Calculations on F at the S position (F_S) in 1T-VS2 (P-3m1) (25% F substitution) with r2SCAN+D3(BJ) yield a density of states within about 0.4 eV of the Fermi level of 0.536 states/eV per atom, a spin polarisation near the Fermi level of 86.20 %, a net spin moment of the cell of 2.998 μB and a largest spin moment on one atom of 1.870 μB.